Calculated properties

Sr2HgP2 in Cmc21 by r²SCAN+rVV10 => electron density-of-states effective mass 0.17 m_e, conduction-band effective DOS at room temperature 1.8e+18 cm^-3, energy distance from the lowest conduction band to the next 0.63 eV, effective hole mass 0.40 m_e, hole density-of-states effective mass 0.52 m_e, valence-band effective DOS at room temperature 9.4e+18 cm^-3